DFT results

We ran DFT-HSE06 on MgTaAu2 (space group P4/mmm, #123) (on the lattice of MgTaIr2) and found that its theoretical band gap is 0.00 eV. We ran AM05 on Ti3HfC2N2 (space group Cmmm, #65) and found that its volume is 10.2 Å³/atom. We ran MACE-MPA-0 (machine-learned potential) on LuZnPO (space group R-3m, #166) and found that its compression modulus is 110 GPa. When CaZrO3 (space group R3c, #161) is calculated with PBEsol0, the lowest Γ-point phonon frequency excluding acoustic modes (imaginary reported as negative) is 182.9 cm^-1. We ran DFT-HSE06 on Ta2Ti3VC3 (space group P3m1, #156) and found that its E_f is -0.71 eV per atom. We ran DFT-HSE06 on Cu2CdSiSe4 (space group I-42m, #121) and found that its E_f is -0.53 eV per atom. When TaNbSi2C4 (space group P3m1, #156) (-4.5% biaxial strain in the (10-10) plane) is calculated with DFT-PBEsol, the volume is 11.4 Å³/atom. When InGaN2 (space group R3m) (+2% biaxial strain in the (0001) plane) is calculated with DFT-r2SCAN, the unit-cell edge length a is 3.427 angstrom, the lattice constant c is 16.41 angstrom, the volumetric mass density is 6.344 g/cm3, the avg. NN distance r_NN is 2.011 angstrom, the d_min(Ga–first shell) is 1.927 angstrom and the largest Ga–ligand distance in the first coordination shell is 2.062 angstrom. When Zn3CoN (space group P4/mmm, #123) (+2% uniaxial strain along [001]) is calculated with DFT (LDA), the magnetic moment is 0.11 μ_B/atom. We ran DFT-HSE06 on AlSiP (space group R3m, #160) and found that its theoretical band gap is 1.79 eV. When Ca2O2Br3 (space group C2/m, #12) is calculated with optB86b-vdW, the average DOS within approximately ±0.4 eV of the Fermi level is 0.457 states/eV per atom. When Zr2WMo3 (space group R-3m) is calculated with DFT-PBEsol, the average DOS within approximately ±0.2 eV of the Fermi level is 0.527 states/eV per atom, the Voigt–Reuss–Hill shear modulus is 69.53 GPa, the VRH Young's modulus is 187.9 GPa, the elastic tensor component C11 is 302.3 GPa, the elastic tensor component C12 is 164.0 GPa and the elastic tensor component C13 is 160.7 GPa. When Ti3Al (space group Pm-3m, #221) (on the lattice of Ti3In) is calculated with PBEsol+DMFT, the maximum PM-phase persistent d-shell moment is 0.287 μ_B, the largest instantaneous d-shell magnetic moment is 1.687 μ_B and the ratio of the quasiparticle effective mass to the band mass is 1.307. When NaRhTe2 (space group P-3m1) is calculated with DFT-r2SCAN, the volume is 25.1 Å³/atom. We ran rVV10 on Zr3Te5Se (space group R3, #146) and found that its elastic tensor component C33 is 40.42 GPa, its elastic tensor component C44 is 13.46 GPa and its isotropic Poisson ratio (VRH) is 0.229. When NiAuAl2 (space group P3m1, #156) is calculated with DFT-r2SCAN, the resistivity ρ at 300 K is 12.4 micro-ohm cm.